Calculated properties

Calculations on ordered MgSe0.5Te0.5 (#123) with HSEsol yield an average electron effective mass of 0.24 m_e.
With PET-OMAD-S (machine-learned potential), we obtain for a (100) slab of TaSi2C3 (#119) (slab thickness = 6.3 Å) a surface energy per unit area of 2.01 J/m^2.
With r2SCAN+rVV10, we obtain for a 2D sheet of MnS6F2 (#12) (2L) (remark: not the ground state) a maximum site-projected spin moment of 4.364 Bohr magnetons.
Calculations on a neutral vacancy on the Si sublattice (VSi) (6-fold site) in Pt2PdSi4 (#166) (supercell size: 28 atoms, reference: pure elements) with SOGGA (remark: doubtful: it includes the strain energy of another functional's geometry) yield a formation energy E_f of 1.67 eV.